DFT results

r²SCAN+rVV10 predicts that an F atom (bonded to C of the surface) of reacted F2 (split into CH3F (with CH3 from the slab, with no bond to the surface) and F (on Si)) on Si(111) with CH₃ chemisorbed on all top-layer Si atoms, one per atom (adsorbate coverage of 0.87 per nm²) (remark: other products may be lower) has an adsorbate–substrate bond distance d(F–C) of 1.39 Å and a height along the surface normal, measured from the adsorbate-free slab's topmost heavy atom of 2.3 Å.